Calculated properties

methylated amorphous SiO2 (a model of SiOCH), with 2.8 Si-CH3 and 1.4 OH per nm², tris(dimethylamino)(methyl)silane adsorbed, 1.45 nm² cell | ωB97M-V//r²SCAN+rVV10 (remark: not checked against measurements; one patch of a glass that a learned potential made; the slab may have a lower form) | molecular ΔE_ads (negative for binding) -0.90 eV
a-InGaZnO4 (low density, 4.75 g/cc), O atom (bonded to 3 In; 3.41 Å from the defect) at an O vacancy holding one H (charge -1; as H on metal; the missing O was bonded to 2 In and 1 Ga; nearest metals Ga at 1.9 Å, In at 2.0 Å, In at 2.2 Å, Zn at 3.3 Å and Zn at 3.4 Å) | LAK on r²SCAN geometries (remark: such values missed their lab check; a learned potential made the glass; the structure isn't a minimum in HSE06; metals trap two of the electrons, and in HSE06 such forms are almost never as stable as charge +1) | ¹⁷O quadrupole coupling C_Q (eQV_zz/h) 4.92 MHz
Si in Fd-3m, under a constant hydrostatic pressure of 4 GPa | RPBE | unit-cell edge length a 5.420 Å
monoclinic HfO2 in P21/c, F on O's site next to N on O's site, charge -1, spin 1/2, on the O site with 4 Hf at a mean 2.20 Å and the O site with 3 Hf at a mean 2.08 Å, about C1 symmetry, nucleus: N with 4 Hf at 2.11 to 2.19 Å, part of the defect, 4.56 Å from the atom with the most spin | r²SCAN on HSE06 geometries | ¹⁴N nuclear quadrupole coupling constant 0.44 MHz | Voronoi spin population of the atom 0.001 electrons
the reaction CNC(CH2)NC* → CH2CNC* + CN* on Ru(0001) precovered with 7.9 CH per nm², 1.02 nm² cell | optB88-vdW//rev-vdW-DF2 (remark: not checked against measurements; the layer rearranges into a lower form than its reference; the layer has a lower arrangement that the search missed) | ΔE of reaction with adsorbates at infinite separation 0.12 eV
clean Mo(110), inhibitor layer of butanethiol (bound by BuSH → C4H9S* + ½ H2), cell footprint 1.54 nm² | RPBE//r²SCAN+rVV10 (remark: r2SCAN+rVV10 missed its lab check on layers' densities and losses) | differential adsorption reaction energy per molecule, 0 → 0.7 molecules/nm² (negative = exothermic) -1.73 eV | differential adsorption reaction energy per molecule, 0.7 → 1.3 molecules/nm² (negative = exothermic) -1.64 eV | differential adsorption reaction energy per molecule, 1.3 → 2 molecules/nm² (negative = exothermic) -1.62 eV | differential adsorption reaction energy per molecule, 2 → 2.6 molecules/nm² (negative = exothermic) -1.38 eV | differential adsorption reaction energy per molecule, 2.6 → 3.3 molecules/nm² (negative = exothermic) -1.33 eV | differential adsorption reaction energy per molecule, 3.3 → 3.9 molecules/nm² (negative = exothermic) -1.40 eV